First-principles data

Compound, Case, Functional, Remark, Result
"Sb in place of Si at the MoSi₂(110) (tetragonal) / TaN(0001) (WC-type, N-terminated) coincidence interface", "0.71 nm² of interface per solute atom, surface cell ratio 4:9, relative rotation 0.1°, residual TaN strain 2.8% / 2.5%", DFT (r2SCAN), "this method missed its lab check; an idealized interface, with no sites tried inside the TaN; the host has moments that may be an artifact; the fracture surfaces are metastable", "Rice-Wang change in cleavage work per impurity atom (negative when embrittling), impurity left on the MoSi₂ side of the cleaved interface -1.70 eV; ΔW_sep (solute on the MoSi₂ fracture surface) -0.38 J/m2"
Ar at the bcc Mo Σ13 (431)[1̄11] symmetric tilt boundary, areal solute density 1/1.01 nm⁻², DFT-PBEsol, only its sign in r2SCAN was checked against measurements, "Rice-Wang strengthening energy per solute atom (positive = strengthening, negative = embrittling), solute in its most stable site on either fracture surface -6.34 eV"